* Al3NbRh2 in P4/mmm: MS-PBEl density of states within about 0.2 eV of the Fermi level 0.360 states/eV per atom
* V8Ru in I4/mmm, (101) surface, 5.6 Å film: r²SCAN density of states within about 0.2 eV of the Fermi level 1.315 states/eV per atom
* Ti4Co5Ag in P4/mmm, (110) surface, 4.2 Å film: r²SCAN density of states within about 0.2 eV of the Fermi level 0.976 states/eV per atom
* RuNi2Cu2Al5 in P4/mmm, (110) surface, 8.4 Å film: MS-PBEl density of states within about 0.2 eV of the Fermi level 0.407 states/eV per atom
* CaCo4Sn6 in I-42m, (001)-oriented surface, 4.6 Å film: r²SCAN (remark: doubtful) density of states within about 0.2 eV of the Fermi level 1.050 states/eV per atom
* HfIr2Zn in Fm-3m, (110) surface, 11.0 Å film: GGA-PBEsol (remark: doubtful) density of states within about 0.2 eV of the Fermi level 0.483 states/eV per atom
* In5Ir in I4/mcm, (100)-oriented surface, 3.5 Å film: r²SCAN density of states within about 0.2 eV of the Fermi level 0.385 states/eV per atom
* AgLa2NiZn in P2_1/m, (001)-oriented surface, 13.8 Å film: WC density of states within about 0.2 eV of the Fermi level 0.787 states/eV per atom